Computed values

Calculations on AuNi2Se3 (P-3m1) with r²SCAN yield a principal EFG component V_zz at the Au site of -7.02 ×10²¹ V/m², an Au-site field-gradient asymmetry parameter of 0.00, a magnitude of e²qQ/h at the Au site of 92.8 MHz and a highest-frequency Au NQR line of 46.4 MHz.
With r2SCAN+rVV10, we obtain for Cd2Zn2Te3Se (C2) a √⟨u²⟩ per Cartesian component for Cd at 0 K of 0.047 Å, a √⟨u²⟩ per Cartesian component for Zn at 0 K of 0.051 Å, a √⟨u²⟩ per Cartesian component for Te at 0 K of 0.041 Å and a √⟨u²⟩ per Cartesian component for Se at 0 K of 0.044 Å.
With r²SCAN, we obtain for Ca2Ni2Au (Immm) a principal EFG component V_zz at the Au site of 24.2 ×10²¹ V/m², an Au-site field-gradient asymmetry parameter of 0.80, a magnitude of e²qQ/h at the Au site of 320 MHz and a highest-frequency Au NQR line of 176 MHz.
With r²SCAN, we obtain for 193Ir Mössbauer spectroscopy of IrLa2Ru3 (R-3m) an Ir quadrupole splitting of -3.85 mm/s, a principal EFG component V_zz at the Ir site of -25.0 ×10²¹ V/m² and an Ir-site field-gradient asymmetry parameter of 0.00.
With r2SCAN+SOC, we obtain for VCrNiPt (Pmmm) a Ni orbital moment for magnetization along the c axis of -0.008 Bohr magnetons and a Pt orbital moment for magnetization along the c axis of 0.018 Bohr magnetons.
With r2SCAN+rVV10, we obtain for 197Au Mössbauer spectroscopy of AgAuTe2 (C2/m) an Au quadrupole splitting of -2.42 mm/s, a principal EFG component V_zz at the Au site of -22.8 ×10²¹ V/m² and an Au-site field-gradient asymmetry parameter of 0.11.
With r2SCAN with HSE06 band edges, we obtain for fluorine at the oxygen position in K3O3SV (P2_1/m) (site 2e at 0.69 0.25 0.52) a classical hole capture barrier (q = 0) of 0.47 eV.
Calculations on FeS2Sc6 (P-62m) with r2SCAN+SOC yield a Fe orbital moment for magnetization along the c axis of 0.041 Bohr magnetons and a Fe orbital moment for magnetization along the a axis of 0.036 Bohr magnetons.
With r2SCAN with HSE06 band edges, we obtain for Nb on Si's site in SiP2O7 (P63/m) (in the growth that favours it most) (remark: further charges may be stable) a formation energy at the VBM for charge state +1 of -2.86 eV, a formation energy at the VBM for charge state 0 of 1.25 eV and a formation energy at the VBM for charge state -1 of 6.96 eV.
Calculations on CaFeGe2Rh (I-4m2) with r2SCAN+SOC yield a local orbital moment on Fe with [1 0 −0.03] as the spin quantisation axis of 0.069 Bohr magnetons and a Fe orbital magnetic moment (spin quantization axis along b) of 0.067 Bohr magnetons.
With r²SCAN, we obtain for 193Ir Mössbauer spectroscopy of AuIrZn2 (I4/mmm) an Ir quadrupole splitting of 2.37 mm/s, a principal EFG component V_zz at the Ir site of 15.4 ×10²¹ V/m² and an Ir-site field-gradient asymmetry parameter of 0.00.
Calculations on a neutral missing germanium atom in magnesium orthogermanate (Mg2GeO4) (Fd-3m) (Ge-rich) with r²SCAN yield an E_f of 11.58 eV.